We ran EAM (force field) on TaPt (P4/nmm) (remark: doubtful: it relaxed to a cell whose proportions differ from the given one's by over 8%) and found that its C44 is 78.21 GPa and its Hill-averaged Poisson ratio is 0.392.
When Pb3SnSe3Te (R3m) is calculated with MACE-MPA-0 (machine-learned potential), the C44 is 31.59 GPa, the Hill-averaged Poisson ratio is 0.288, the longitudinal sound velocity vl (polycrystalline) is 3.075 km s⁻¹, the polycrystalline transverse sound velocity is 1.677 km s⁻¹ and the θD from the mean sound velocity is 177.6 K.
We ran DFT (PBEsol) on Li2GeN2 (I4/mmm) and found that its C44 is -0.69 GPa.
When Zr3CN2 (P-62m) is calculated with PET-OMAD-S (machine-learned potential), the C44 is 37.07 GPa and the Hill-averaged Poisson ratio is 0.325.
When Ba2AuP (R-3m) is calculated with PET-OMAD-S (machine-learned potential), the C44 is 21.79 GPa, the Hill-averaged Poisson ratio is 0.283, the longitudinal sound velocity vl (polycrystalline) is 2.781 km s⁻¹, the polycrystalline transverse sound velocity is 1.530 km s⁻¹ and the θD from the mean sound velocity is 155.3 K.
We ran PET-OMat-S (machine-learned potential) on Hf2Nb2Al3 (P6/mmm) and found that its C44 is 78.31 GPa, its Hill-averaged Poisson ratio is 0.253, its longitudinal sound velocity vl (polycrystalline) is 5.393 km s⁻¹, its polycrystalline transverse sound velocity is 3.099 km s⁻¹ and its θD from the mean sound velocity is 391.1 K.
When LaCoIrGe2 (I-4m2) is calculated with SevenNet-0 (machine-learned potential), the C44 is 29.32 GPa, the Hill-averaged Poisson ratio is 0.380, the longitudinal sound velocity vl (polycrystalline) is 3.945 km s⁻¹, the polycrystalline transverse sound velocity is 1.738 km s⁻¹ and the θD from the mean sound velocity is 221.0 K.
When YAuAgMg (F-43m) is calculated with DFT (PBEsol), the C44 is 22.78 GPa, the directionally averaged bare plasma frequency is 5.681 eV, the bulk resistivity × MFP, directional mean is 10.40 10⁻¹⁶ Ω m², the Hill-averaged Poisson ratio is 0.387, the longitudinal sound velocity vl (polycrystalline) is 3.621 km s⁻¹ and the polycrystalline transverse sound velocity is 1.556 km s⁻¹.